DFT results

When gaseous PdMe2(PMe3) (name: dimethyl(trimethylphosphine)palladium) is calculated with PBE0-D3(BJ)//ωB97X-D3(BJ) (remark: not checked against measurements), the vertical IP is 7.42 eV, the adiabatic ionization energy (rearranged cation) is 5.48 eV, the adiabatic electron affinity is 0.31 eV and the anion VDE is 0.67 eV.